Computed values

Formula, Symmetry, System, Method, Remark, Result
Mn(NO3)2, Pa-3, -, r²SCAN+U, -, "largest site-resolved magnetic moment 4.33 μ_B; magnetization 0.00 T; lowest energy among non-FM spin configurations, referenced to FM -1 meV per magnetic atom"
RuRe2O6, Pbcn, (001) slab, DFT (r2SCAN), -, surface formation energy 1.76 J/m2
YFeGeH, P4/nmm, -, DFT (r2SCAN), -, ΔEf -0.63 eV atom⁻¹
MnFe6In4SnO18, P312, (2-1-11) slab, r²SCAN+U, may be polar, surface formation energy 1.32 J/m2